First-principles data

Within r²SCAN, Ga1 N6 Sc4 Y1 [P2/m, monoclinic] (+4.5% [100] uniaxial strain) is found to have a conduction-band effective mass of 0.29 m₀.
β-oxygen (O) (+2% biaxial strain parallel to (0001)) was studied in LDA, where its calculated bandgap energy equals 1.20 eV.
C22H12S2 [P1] was studied in rVV10, where its hole conductivity effective mass (directional harmonic mean) equals 2.035 m₀.
Within r²SCAN, Au1 Pt1 Sr2 Zn12 [I4/mmm, tetragonal] is found to have a bulk modulus of 67 GPa.
Within mTASK, C6H12N2S4 [P-1, triclinic] (at 4 gigapascals) (remark: doubtful) is found to have a hole conductivity effective mass (directional harmonic mean) of 1.375 m₀.
Within HSE, Zn3S2Se [P63mc] (at 2 GPa) is found to have a calculated bandgap energy of 2.96 eV.
As1 Sb2 Se1 Y4 [P2/m, monoclinic] was studied in HISS, where its density of states N(E) averaged over approximately EF ± 0.4 eV equals 0.219 states/eV per atom.
Within r2SCAN+rVV10, Pb2SnS3 [Amm2] (-1.5% uniaxial strain along [001]) is found to have a V/N of 24.9 Å³/atom.
In1 Pd2 Sn1 [P4/mmm, tetragonal] was studied in r²SCAN (remark: without LO-TO splitting), where its maximum zone-center phonon frequency (no LO-TO splitting) equals 171 cm^-1.
Within GW (G0W0 from r2SCAN), Mg2 Pb1 Se4 Zn1 [Pm, monoclinic] is found to have a calculated lowest direct band-gap energy E_dir of 2.712 eV.
Mn6 S1 Te5 [R3, rhombohedral] (+0.8% [11-20] uniaxial strain) was studied in PBEsol+DMFT, where its largest local d moment surviving at long times in the paramagnet equals 4.778 μB and its largest equal-time local magnetic moment of any d shell equals 4.801 μB.
Within MACE-MPA-0 (machine-learned potential), Ag1 I4 Li3 [Pc, monoclinic] is found to have an isotropic shear modulus μ (Hill approximation) of 4.42 GPa, an E_Hill of 12.09 GPa, a frequency of the highest optical mode at Γ in the computed cell of 275.1 cm^-1, a total-energy difference E − E(ordered I-42m) of 0.042 meV atom⁻¹, a ν_VRH of 0.368 and a polycrystalline longitudinal sound velocity of 2.354 km/s.